Computed values

At the r2SCAN+rVV10 with HSE06 band edges level, the PbSe(100)/RuTe2(100) interface (remark: this method missed its lab check) shows a conduction offset (film less substrate) of -0.43 eV.
At the r2SCAN+rVV10 with HSE06 band edges level, the SrGeO3(11-1)/Bi2O2Te(112) interface shows a conduction offset (film less substrate) of 1.66 eV.
According to r2SCAN+rVV10 with HSE06 band edges, Fm-3m PbS(100) on I4mm Pb2ZrTiO6(110) [perovskite (100)] has a conduction offset (film less substrate) of -0.97 eV.
At the r2SCAN+rVV10 with HSE06 band edges level, the PbSe(100)/B4C(010) interface (remark: this method missed its lab check) shows a conduction offset (film less substrate) of -2.14 eV.
According to r2SCAN+rVV10 with HSE06 band edges, I4mm Pb2ZrTiO6(100) [perovskite (110)] on Pnma Bi2S3(100) (remark: this method missed its lab check) has a conduction offset (film less substrate) of 0.83 eV.
At the r2SCAN+rVV10 with HSE06 band edges level, the Bi4Ge3O12(110)/SrMg2N2(10-11) interface (remark: this method missed its lab check) shows a conduction offset (film less substrate) of -0.48 eV.
According to r2SCAN+rVV10 with HSE06 band edges, Ibam Ba2ZnSb2(010) on R-3m BaNiF6(10-10) (remark: this method missed its lab check) has a conduction offset (film less substrate) of 0.35 eV.
According to r2SCAN+rVV10 with HSE06 band edges, the Bi2Te2S(0001)/DyCl3(010) interface (remark: 4f levels left out; this method missed its lab check) has a conduction offset (film less substrate) of -1.63 eV.
According to r2SCAN+rVV10, the CuBr(100)/AlInP2(001) [zincblende (100)] interface, fit 4 (remark: this method missed its lab check) has a conduction offset (film less substrate) of -0.03 eV.
According to r2SCAN+rVV10 with HSE06 band edges, the Bi2O3(010)/Te(10-10) interface (remark: this method missed its lab check) has a conduction offset (film less substrate) of 0.96 eV.
According to r2SCAN+rVV10 with HSE06 band edges, the Al2TiO5(011)/PbSe(111) interface (remark: this method missed its lab check) has a conduction offset (film less substrate) of 1.03 eV.
According to r2SCAN+rVV10 with HSE06 band edges, the Sc2S3(001)/rhombohedral GeTe(11-20) interface (remark: this method missed its lab check) has a conduction offset (film less substrate) of -0.11 eV.
According to r2SCAN+rVV10 with HSE06 band edges, I4/mcm RbN3(112) on I4/mmm Bi2O2Se(103) (remark: this method missed its lab check) has a conduction offset (film less substrate) of 3.75 eV.
At the r2SCAN+rVV10 with HSE06 band edges level, Pnnm Bi2O2S(011) on P4mm BaTiO3(100) (remark: this method missed its lab check) shows a conduction offset (film less substrate) of -0.99 eV.
At the r2SCAN+rVV10 with HSE06 band edges level, the ScAlN2(010) [wurtzite (10-10)]/PbSe(100) interface (remark: this method missed its lab check) shows a conduction offset (film less substrate) of 2.78 eV.
At the r2SCAN+rVV10 with dielectric-dependent hybrid r2SCAN band edges level, P-4m2 InGaP2(001) [zincblende (100)] on I-42d MgGeP2(001) (remark: not checked against measurements) shows a conduction offset (film less substrate) of -0.02 eV.
According to r2SCAN+rVV10 with HSE06 band edges, P4/nmm BiOI(001) on F-43m ZnSe(100) (remark: this method missed its lab check) has a conduction offset (film less substrate) of -2.13 eV.
At the r2SCAN+rVV10 with HSE06 band edges level, R-3m Bi2Te2S(0001) on F-43m GaP(110) (remark: this method missed its lab check) shows a conduction offset (film less substrate) of -2.06 eV.
At the r2SCAN+rVV10 with HSE06 band edges level, the PbS(110)/ScTaO4(110) interface (remark: this method missed its lab check) shows a conduction offset (film less substrate) of -2.08 eV.
At the r2SCAN+rVV10 with HSE06 band edges level, the GeSb2Te4(0001)/Xe(111) interface (remark: this method missed its lab check) shows a conduction offset (film less substrate) of -3.43 eV.
According to r2SCAN+rVV10 with HSE06 band edges, I-42d CuAlSe2(110) on F-43m SiGe(110) (remark: not checked against measurements) has a conduction offset (film less substrate) of 0.17 eV.
At the r2SCAN+rVV10 with HSE06 band edges level, the BiF3(100)/SrGeO3(10-1) interface (remark: this method missed its lab check) shows a conduction offset (film less substrate) of -0.39 eV.
At the r2SCAN+rVV10 with HSE06 band edges level, the Bi2O2Se(101)/SnSe2(0001) interface (remark: this method missed its lab check) shows a conduction offset (film less substrate) of 0.34 eV.
According to r2SCAN+rVV10 with HSE06 band edges, the Bi2Te2Se(0001)/SiC(110) (F-43m) interface (remark: this method missed its lab check) has a conduction offset (film less substrate) of -1.51 eV.